At the r²SCAN ΔSCF on r²SCAN+rVV10 geometries level, a surface Mo atom (bonded to O and 10 Mo, and to N of the adsorbate; 1.1 Å below the adsorbate-free surface's top heavy atom) beside the adsorbed product of the step N2H4 → NHNH2* + H* (N2H4 dissociates at a bond to H) on 0.5 ML O(3-fold hollow)/Mo(110)-(2×1) (adsorbed at an areal density of 0.89/nm²) (remark: the product may have lower forms) shows a core-level Mo 3d5/2 binding energy (from the Fermi level, calibrated to one measured line) of 228.05 eV, a core-level Mo 3d5/2 binding-energy shift (relative to the substrate's own line) of 0.16 eV, an initial-state part of the Mo 3d5/2 shift (relative to the substrate's own line) of 0.30 eV and a final-state (screening) part of the Mo 3d5/2 shift (relative to the substrate's own line) of -0.14 eV.